Relaxed structures from a DFT study of Mo(CO)6 adsorbed on fluorinated wurtzite ZnO(10-10), with 11.9 F per nm²

They can include metastable forms and reference structures, such as a clean host or a free molecule. Learned potentials proposed many of the starting structures, and made any amorphous part.

A slab (C6F32MoO54Zn64), relaxed in r2SCAN+rVV10 with the first 72 atoms held:
157
Lattice="12.9027 0 0 0 10.3924 0 0 0 34" pbc="T T F"
F 0.228 5.084 5
F 6.679 5.086 5.002
F 0.231 10.291 5
F 6.679 10.28 5.001
F 3.348 4.795 5.56
F 9.8 4.792 5.567
F 3.35 9.99 5.565
F 9.803 9.985 5.575
Zn 5.143 0.086 6.165
Zn 11.598 0.092 6.163
Zn 5.142 5.278 6.165
Zn 11.596 5.282 6.166
Zn 1.609 5.006 6.352
Zn 8.059 5.004 6.354
Zn 1.609 10.204 6.354
Zn 8.057 10.197 6.355
O 4.894 1.881 6.752
O 11.345 1.885 6.753
O 4.891 7.072 6.755
O 11.343 7.074 6.755
F 1.657 1.815 6.924
F 8.106 1.809 6.923
F 1.655 7.01 6.924
F 8.105 7.008 6.924
Zn 6.365 2.623 7.646
Zn 12.816 2.628 7.646
O 0.067 4.546 7.565
O 6.515 4.541 7.564
Zn 6.362 7.818 7.645
Zn 12.815 7.821 7.645
O 0.065 9.74 7.562
O 6.511 9.736 7.564
Zn 3.394 2.386 7.68
Zn 9.843 2.387 7.68
Zn 3.392 7.582 7.68
Zn 9.842 7.583 7.68
F 2.96 4.326 7.984
F 9.396 4.321 7.989
F 2.952 9.521 7.987
F 9.393 9.515 7.994
Zn 0.012 5.168 9.414
Zn 6.463 5.165 9.413
Zn 0.011 10.362 9.412
Zn 6.462 10.361 9.413
O 0.015 1.943 9.505
O 6.466 1.941 9.506
O 0.015 7.141 9.506
O 6.466 7.138 9.506
O 3.229 1.921 9.574
O 9.68 1.92 9.573
O 3.228 7.118 9.574
O 9.68 7.115 9.574
Zn 3.212 5.186 9.766
Zn 9.664 5.185 9.766
Zn 3.213 10.382 9.767
Zn 9.664 10.382 9.767
Zn 1.595 2.583 10.441
Zn 4.875 2.57 10.447
Zn 8.046 2.583 10.441
Zn 11.327 2.569 10.447
Zn 1.595 7.781 10.441
Zn 4.876 7.765 10.447
Zn 8.047 7.78 10.441
Zn 11.326 7.766 10.447
O 1.552 4.545 10.519
O 4.884 4.542 10.481
O 8.002 4.544 10.52
O 11.336 4.541 10.481
O 1.551 9.742 10.519
O 4.884 9.737 10.481
O 8.002 9.741 10.52
O 11.336 9.738 10.481
O 1.553 1.964 12.313
O 7.996 1.96 12.315
O 11.344 1.959 12.345
Zn 4.905 5.169 12.349
Zn 11.355 5.178 12.345
O 4.894 7.146 12.342
O 1.548 7.159 12.309
O 8.002 7.159 12.311
O 11.344 7.151 12.343
Zn 4.907 10.384 12.34
Zn 11.357 10.377 12.338
O 4.894 1.965 12.352
Zn 1.564 5.196 12.373
Zn 8.02 5.194 12.375
Zn 1.569 10.391 12.376
Zn 8.017 10.388 12.379
Zn 3.216 7.804 13.037
Zn 3.215 2.598 13.066
Zn 9.663 2.596 13.052
Zn 9.668 7.8 13.053
O 3.229 4.539 13.206
O 9.688 4.534 13.202
O 3.242 9.741 13.195
O 9.693 9.738 13.194
O 6.463 4.532 13.328
O 0.007 4.553 13.338
O 0.004 9.745 13.322
O 6.451 9.764 13.343
Zn 0.016 2.584 13.422
Zn 0.015 7.776 13.428
Zn 6.466 7.794 13.413
Zn 6.471 2.562 13.451
F 9.398 1.749 14.84
F 9.433 6.927 14.831
F 2.955 6.974 14.831
F 2.975 1.732 14.854
Zn 3.374 5.027 15.091
Zn 9.862 4.98 15.095
Zn 3.415 10.17 15.094
Zn 9.865 10.201 15.087
Zn 6.365 0.032 15.221
Zn 12.814 0.043 15.175
Zn 6.376 5.238 15.168
Zn 12.805 5.234 15.196
O 0.077 1.958 15.271
O 6.508 1.956 15.323
O 0.056 7.148 15.276
O 6.52 7.153 15.252
F 8.13 9.535 15.739
F 1.655 9.563 15.754
F 1.659 4.428 15.881
F 8.123 4.43 15.853
O 4.865 4.572 16.05
O 11.332 4.474 16.07
O 4.878 9.657 16.077
O 11.335 9.708 16.069
Zn 1.62 2.428 16.472
Zn 8.057 2.445 16.515
Zn 1.609 7.632 16.48
Zn 8.067 7.604 16.454
Zn 5.135 7.843 16.626
Zn 11.597 2.684 16.663
Zn 5.144 2.796 16.657
Zn 11.589 7.911 16.651
F 9.801 2.207 17.276
F 3.364 2.302 17.278
F 3.348 7.38 17.272
F 9.799 7.425 17.264
F 0.238 2.514 17.827
F 6.687 2.849 17.828
F 0.225 7.746 17.825
F 6.674 7.662 17.81
O 7.232 0.156 18.091
O 2.473 10.116 18.318
C 6.382 0.095 18.863
C 3.391 10.214 18.995
O 4.582 3.193 20.028
C 4.727 2.068 20.144
Mo 4.949 0.029 20.304
C 5.132 8.368 20.415
O 5.218 7.234 20.481
C 6.444 0.269 21.702
C 3.578 10.381 21.846
O 7.265 0.405 22.481
O 2.83 10.36 22.706

A slab (C6F32MoO54Zn64), relaxed in r2SCAN+rVV10 with the first 72 atoms held:
157
Lattice="12.9027 0 0 0 10.3924 0 0 0 34" pbc="T T F"
F 0.228 5.084 5
F 6.679 5.086 5.002
F 0.231 10.291 5
F 6.679 10.28 5.001
F 3.348 4.795 5.56
F 9.8 4.792 5.567
F 3.35 9.99 5.565
F 9.803 9.985 5.575
Zn 5.143 0.086 6.165
Zn 11.598 0.092 6.163
Zn 5.142 5.278 6.165
Zn 11.596 5.282 6.166
Zn 1.609 5.006 6.352
Zn 8.059 5.004 6.354
Zn 1.609 10.204 6.354
Zn 8.057 10.197 6.355
O 4.894 1.881 6.752
O 11.345 1.885 6.753
O 4.891 7.072 6.755
O 11.343 7.074 6.755
F 1.657 1.815 6.924
F 8.106 1.809 6.923
F 1.655 7.01 6.924
F 8.105 7.008 6.924
Zn 6.365 2.623 7.646
Zn 12.816 2.628 7.646
O 0.067 4.546 7.565
O 6.515 4.541 7.564
Zn 6.362 7.818 7.645
Zn 12.815 7.821 7.645
O 0.065 9.74 7.562
O 6.511 9.736 7.564
Zn 3.394 2.386 7.68
Zn 9.843 2.387 7.68
Zn 3.392 7.582 7.68
Zn 9.842 7.583 7.68
F 2.96 4.326 7.984
F 9.396 4.321 7.989
F 2.952 9.521 7.987
F 9.393 9.515 7.994
Zn 0.012 5.168 9.414
Zn 6.463 5.165 9.413
Zn 0.011 10.362 9.412
Zn 6.462 10.361 9.413
O 0.015 1.943 9.505
O 6.466 1.941 9.506
O 0.015 7.141 9.506
O 6.466 7.138 9.506
O 3.229 1.921 9.574
O 9.68 1.92 9.573
O 3.228 7.118 9.574
O 9.68 7.115 9.574
Zn 3.212 5.186 9.766
Zn 9.664 5.185 9.766
Zn 3.213 10.382 9.767
Zn 9.664 10.382 9.767
Zn 1.595 2.583 10.441
Zn 4.875 2.57 10.447
Zn 8.046 2.583 10.441
Zn 11.327 2.569 10.447
Zn 1.595 7.781 10.441
Zn 4.876 7.765 10.447
Zn 8.047 7.78 10.441
Zn 11.326 7.766 10.447
O 1.552 4.545 10.519
O 4.884 4.542 10.481
O 8.002 4.544 10.52
O 11.336 4.541 10.481
O 1.551 9.742 10.519
O 4.884 9.737 10.481
O 8.002 9.741 10.52
O 11.336 9.738 10.481
O 1.548 1.963 12.31
O 4.895 1.951 12.343
O 8.002 1.964 12.312
O 11.344 1.956 12.343
Zn 4.907 5.188 12.341
Zn 11.357 5.181 12.338
O 1.553 7.161 12.313
O 7.996 7.157 12.315
O 11.344 7.156 12.345
Zn 4.906 10.366 12.348
Zn 11.356 10.375 12.345
Zn 1.564 0.001 12.373
Zn 1.569 5.196 12.376
Zn 8.017 5.192 12.379
O 4.894 7.162 12.353
Zn 8.02 10.391 12.375
Zn 3.217 2.608 13.037
Zn 9.668 2.605 13.054
Zn 3.215 7.796 13.065
Zn 9.663 7.794 13.053
O 3.242 4.545 13.195
O 9.693 4.544 13.194
O 3.229 9.737 13.206
O 9.689 9.733 13.201
O 0.004 4.55 13.323
O 6.452 4.57 13.345
O 6.463 9.73 13.329
O 0.007 9.75 13.339
Zn 0.015 2.581 13.428
Zn 6.467 2.599 13.415
Zn 0.016 7.781 13.422
Zn 6.471 7.76 13.451
F 9.437 1.736 14.832
F 2.953 1.781 14.832
F 9.397 6.947 14.84
F 2.971 6.928 14.852
Zn 3.414 4.974 15.094
Zn 9.865 5.007 15.087
Zn 3.373 10.227 15.089
Zn 9.865 10.181 15.094
Zn 6.379 0.046 15.167
Zn 12.805 0.04 15.196
Zn 6.364 5.23 15.223
Zn 12.813 5.241 15.175
O 0.055 1.955 15.277
O 6.522 1.961 15.255
O 0.076 7.156 15.271
O 6.507 7.155 15.324
F 8.13 4.343 15.741
F 1.655 4.371 15.759
F 8.126 9.629 15.849
F 1.659 9.627 15.88
O 4.877 4.463 16.078
O 11.334 4.514 16.069
O 11.332 9.673 16.072
O 4.866 9.778 16.05
Zn 1.607 2.44 16.483
Zn 8.065 2.414 16.46
Zn 1.619 7.628 16.469
Zn 8.06 7.645 16.513
Zn 5.133 2.649 16.628
Zn 11.587 2.717 16.651
Zn 11.598 7.883 16.663
Zn 5.146 8.002 16.654
F 3.346 2.189 17.274
F 9.797 2.233 17.267
F 9.802 7.404 17.276
F 3.366 7.506 17.271
F 6.671 2.479 17.815
F 0.223 2.553 17.827
F 0.24 7.713 17.827
F 6.693 8.07 17.822
O 7.22 5.376 18.081
O 2.472 4.934 18.328
C 6.373 5.337 18.858
C 3.388 5.061 19.003
O 4.572 8.472 19.955
C 4.72 7.35 20.093
Mo 4.946 5.316 20.305
C 5.13 3.266 20.473
O 5.215 2.134 20.568
C 6.444 5.599 21.69
C 3.577 5.334 21.85
O 7.267 5.758 22.462
O 2.832 5.353 22.712

A slab (C6F32MoO54Zn64), relaxed in r2SCAN+rVV10 with the first 72 atoms held:
157
Lattice="12.9027 0 0 0 10.3924 0 0 0 34" pbc="T T F"
F 0.228 5.084 5
F 6.679 5.086 5.002
F 0.231 10.291 5
F 6.679 10.28 5.001
F 3.348 4.795 5.56
F 9.8 4.792 5.567
F 3.35 9.99 5.565
F 9.803 9.985 5.575
Zn 5.143 0.086 6.165
Zn 11.598 0.092 6.163
Zn 5.142 5.278 6.165
Zn 11.596 5.282 6.166
Zn 1.609 5.006 6.352
Zn 8.059 5.004 6.354
Zn 1.609 10.204 6.354
Zn 8.057 10.197 6.355
O 4.894 1.881 6.752
O 11.345 1.885 6.753
O 4.891 7.072 6.755
O 11.343 7.074 6.755
F 1.657 1.815 6.924
F 8.106 1.809 6.923
F 1.655 7.01 6.924
F 8.105 7.008 6.924
Zn 6.365 2.623 7.646
Zn 12.816 2.628 7.646
O 0.067 4.546 7.565
O 6.515 4.541 7.564
Zn 6.362 7.818 7.645
Zn 12.815 7.821 7.645
O 0.065 9.74 7.562
O 6.511 9.736 7.564
Zn 3.394 2.386 7.68
Zn 9.843 2.387 7.68
Zn 3.392 7.582 7.68
Zn 9.842 7.583 7.68
F 2.96 4.326 7.984
F 9.396 4.321 7.989
F 2.952 9.521 7.987
F 9.393 9.515 7.994
Zn 0.012 5.168 9.414
Zn 6.463 5.165 9.413
Zn 0.011 10.362 9.412
Zn 6.462 10.361 9.413
O 0.015 1.943 9.505
O 6.466 1.941 9.506
O 0.015 7.141 9.506
O 6.466 7.138 9.506
O 3.229 1.921 9.574
O 9.68 1.92 9.573
O 3.228 7.118 9.574
O 9.68 7.115 9.574
Zn 3.212 5.186 9.766
Zn 9.664 5.185 9.766
Zn 3.213 10.382 9.767
Zn 9.664 10.382 9.767
Zn 1.595 2.583 10.441
Zn 4.875 2.57 10.447
Zn 8.046 2.583 10.441
Zn 11.327 2.569 10.447
Zn 1.595 7.781 10.441
Zn 4.876 7.765 10.447
Zn 8.047 7.78 10.441
Zn 11.326 7.766 10.447
O 1.552 4.545 10.519
O 4.884 4.542 10.481
O 8.002 4.544 10.52
O 11.336 4.541 10.481
O 1.551 9.742 10.519
O 4.884 9.737 10.481
O 8.002 9.741 10.52
O 11.336 9.738 10.481
O 1.551 1.963 12.311
O 4.893 1.955 12.343
O 8 1.963 12.31
O 11.345 1.95 12.342
Zn 4.907 5.181 12.338
Zn 11.358 5.188 12.341
O 1.544 7.157 12.315
O 4.893 7.155 12.346
O 8.004 7.16 12.314
Zn 4.905 10.374 12.345
Zn 11.357 10.365 12.349
Zn 8.015 0 12.373
Zn 1.567 5.192 12.379
Zn 8.02 5.195 12.376
O 11.345 7.161 12.352
Zn 1.569 10.39 12.376
Zn 9.668 2.608 13.037
Zn 3.217 2.604 13.054
Zn 3.212 7.793 13.053
Zn 9.666 7.795 13.066
O 3.242 4.543 13.194
O 9.693 4.545 13.196
O 3.237 9.731 13.202
O 9.68 9.737 13.206
O 6.456 4.549 13.325
O 0 4.568 13.344
O 0.012 9.728 13.329
O 6.458 9.75 13.34
Zn 0.015 2.597 13.415
Zn 6.466 2.579 13.429
Zn 6.467 7.78 13.423
Zn 0.019 7.758 13.451
F 2.983 1.732 14.831
F 9.404 1.78 14.831
F 2.945 6.945 14.84
F 9.425 6.929 14.853
Zn 3.415 5.006 15.087
Zn 9.866 4.975 15.095
Zn 3.412 10.177 15.095
Zn 9.824 10.226 15.09
Zn 6.354 0.039 15.198
Zn 12.828 0.041 15.169
Zn 6.363 5.239 15.177
Zn 12.816 5.227 15.222
O 0.07 1.956 15.253
O 6.508 1.954 15.278
O 0.055 7.152 15.324
O 6.528 7.155 15.271
F 1.679 4.337 15.736
F 8.107 4.372 15.764
F 1.673 9.626 15.852
F 8.11 9.625 15.883
O 11.315 9.77 16.05
O 4.883 4.513 16.071
O 11.329 4.46 16.078
O 4.881 9.672 16.073
Zn 1.616 2.409 16.456
Zn 8.061 2.439 16.483
Zn 1.605 7.642 16.516
Zn 8.071 7.625 16.471
Zn 11.586 2.646 16.626
Zn 5.138 2.716 16.652
Zn 5.146 7.882 16.664
Zn 11.593 7.994 16.655
F 3.348 2.23 17.266
F 9.8 2.18 17.272
F 3.349 7.404 17.277
F 9.816 7.493 17.276
F 0.223 2.475 17.812
F 6.676 2.552 17.827
F 6.69 7.71 17.828
F 0.235 8.062 17.825
O 0.784 5.373 18.075
O 8.944 4.898 18.34
C 12.843 5.321 18.854
C 9.861 5.017 19.013
O 11.01 8.424 19.994
C 11.172 7.303 20.12
Mo 11.425 5.27 20.309
O 11.737 2.09 20.546
C 11.637 3.221 20.458
C 0.028 5.564 21.684
C 10.069 5.241 21.866
O 0.856 5.736 22.448
O 9.332 5.23 22.734
